Simulation summary

According to r²SCAN+rVV10, the system of one F atom and a single unsupported 1H-MoS<sub>2</sub> sheet without defects (at the transition state for passing through) (remark: bonds of the sheet break open) has a total magnetic moment μ<sub>tot</sub> (spin contribution) of 1 Bohr magnetons.
At the HSE06 level, O vacancy with added H near the amorphous La<sub>2</sub>O<sub>3</sub>/amorphous SiO<sub>2</sub> interface (6.0 Å into the amorphous SiO2 from interface 1) (remark: one site in one model) shows a net spin moment of the cell at charge -1 of 0.00 Bohr magnetons, a nearest-neighbour distance of the H atom (H–Si), q = -1 of 1.459 Å and a q<sub>IAO</sub>(H), charge state -1 of -0.16 e.
At the HSE06 level, an N vacancy near the interface of Si3N4 on GaN(1-100) (2.5 Å into the amorphous Si3N4 from interface 2, at a site bonded to 3 Si) (remark: one site in one model) shows a net spin moment of the cell at charge -1 of 0.00 Bohr magnetons and a R<sub>min</sub>(Si-Si) across the vacancy (charge -1) of 2.20 Å.
At the HSE06 level, near-interface P_Si in SiO<sub>2</sub>/4H-SiC (polar faces) (2.3 Å into the amorphous SiO2 from interface 2, the C face, (000-1), of 4H-SiC against SiO2, at a site bonded to 1 C + 3 O) (remark: one site in one model) shows a net spin moment of the cell at charge -1 of 0.00 Bohr magnetons, a nearest-neighbour distance of the P atom (P–O), q = -1 of 1.609 Å and a q<sub>IAO</sub>(P), charge state -1 of 1.30 e.
At the HSE06 level, an As dangling bond (backed by two Ga and one In) with S in place of the As near the interface of Al2O3 on In0.5Ga0.5As(110) (0.6 Å into the In0.5Ga0.5As from interface 1, the upper (110) face of In0.5Ga0.5As against Al2O3) (remark: one site in one model) shows a net spin moment of the cell at charge +1 of 1 Bohr magnetons, a nearest-neighbour distance of the S atom (S–Ga), q = +1 of 2.306 Å, a q<sub>IAO</sub>(S), charge state +1 of -0.36 e and a largest local magnetic moment by Hirshfeld analysis, on As, charge state +1 of 0.68 Bohr magnetons.
At the HSE06 level, an H interstitial near the SiO<sub>2</sub>/GaN(1-100) interface (2.9 Å into the amorphous SiO2 from interface 2, bonded to 1 O at charge +1, bonded to 2 Ga at charge -1) (remark: one site in one model; its depth differs with its charge) shows a net spin moment of the cell at charge -1 of 0.00 Bohr magnetons, a nearest-neighbour distance of the H atom (H–Ga), q = -1 of 1.772 Å and a q<sub>IAO</sub>(H), charge state -1 of -0.21 e.
At the HSE06 level, an adatom of Cl on free-standing monolayer WSe2 (2H) under 2% biaxial compression (remark: such sites, shapes and spins missed their lab check) shows a N_↑ − N_↓ (q = +1) of 0.0 Bohr magnetons, a distance from Cl to the nearest Se atom, charge state q = +1 of 2.17 Å, a perpendicular height of the Cl atom above the sheet's outermost atomic plane for q = +1 of 1.99 Å, a Cl Bader charge, charge state +1 of -0.27 e, a N_↑ − N_↓ (q = 0) of 1 Bohr magnetons and a distance from Cl to the nearest Se atom, charge state q = 0 of 2.58 Å.
At the HSE06 level, an O vacancy in the interfacial region of orthorhombic HfO<sub>2</sub>(100) on amorphous Al<sub>2</sub>O<sub>3</sub> (5.9 Å into the orthorhombic HfO2 from interface 1, at a site bonded to 3 Hf) (remark: one site in one model) shows a net spin moment of the cell at charge -1 of 1 Bohr magnetons, a R<sub>min</sub>(Hf-Hf) across the vacancy (charge -1) of 3.18 Å and a largest local magnetic moment by Hirshfeld analysis, on Hf, charge state -1 of 0.24 Bohr magnetons.
At the HSE06 level, nitrogen vacancy near the a-Al<sub>2</sub>O<sub>3</sub>/a-Si<sub>3</sub>N<sub>4</sub> interface (4.1 Å into the amorphous Si3N4 from interface 2, at a site bonded to 2 Si) (remark: one site in one model; its rebonding leaves an atom further out short of a bond) shows a net spin moment of the cell at charge +2 of 1 Bohr magnetons, a R<sub>min</sub>(Si-Si) across the vacancy (charge +2) of 3.14 Å and a largest local magnetic moment by Hirshfeld analysis, on Si, charge state +2 of 0.26 Bohr magnetons.
At the HSE06 level, an O vacancy with added 2 F near the interface of Al2O3 on Ge(001) (0.4 Å into the amorphous Al2O3 from interface 1, the upper (001) face of Ge against Al2O3) (remark: one site in one model) shows a net spin moment of the cell at charge 0 of 0.00 Bohr magnetons.
At the HSE06 level, an N vacancy with added 2 H near the interface of pseudomorphic Al0.25Ga0.75N on GaN(0001) (1.6 Å into the GaN from interface 1, the Ga face, (0001), of GaN against Al0.25Ga0.75N) (remark: one site in one model; its depth differs with its charge) shows a net spin moment of the cell at charge +2 of 1 Bohr magnetons and a largest local magnetic moment by Hirshfeld analysis, on Ga, charge state +2 of 0.25 Bohr magnetons.
At the HSE06 level, Ga-on-Hf substitutional defect near the amorphous HfO<sub>2</sub>/amorphous InGaZnO<sub>4</sub> heterointerface (5.9 Å into the amorphous HfO2 from interface 2, at a site bonded to 7 O) (remark: one site in one model) shows a net spin moment of the cell at charge 0 of 1 Bohr magnetons, a nearest-neighbour distance of the Ga atom (Ga–O), q = 0 of 1.854 Å, a q<sub>IAO</sub>(Ga), charge state 0 of 1.05 e and a largest local magnetic moment by Hirshfeld analysis, on O, charge state 0 of 0.57 Bohr magnetons.